DFT results

| Crystal | Symmetry | Case | Functional | Remark | Average DOS within approximately ±0.4 eV of the Fermi level [states/eV per atom] |
|---|---|---|---|---|---|
| Hf5N4 | R-3m, No. 166 | Ti(Hf) defect (site 1 of 3), sublattice concentration 1/20 | PBEsol | - | 0.447 |
| Hf3NbV8 | Cm | neutral H interstitial, 36-atom cell | r2SCAN | doubtful: the cells may differ in a second way, such as a distortion that only some of them made, so their differences needn't come from the stated change | 1.504 |
| HfTaCr | Imma, No. 74 | - | MS-PBEl | - | 0.956 |
| Ba8RhAu4 | R-3m | neutral Rh-on-Au antisite (site 1 of 2), 26-atom cell | HSE06 | - | 0.644 |
| TiAgCu4 | F-43m | Au substituting for Cu, 1 in 16 | vdW-DF-cx | - | 0.616 |
| SrLaRh2N2 | P-4m2, No. 115 | O(N) defect, sublattice concentration 1/8 | mBEEF | - | 0.425 |
| YAg7Al5 | C2, No. 5 | Ge(Al) defect (next to 6 Ag and 4 Al), sublattice concentration 1/10 | HSE06 | - | 0.250 |
| IrNiCu2Al4 | Cmm2, No. 35 | Cu(Al)^{×} defect (site 2 of 3), supercell of 32 atoms | LDA | - | 0.237 |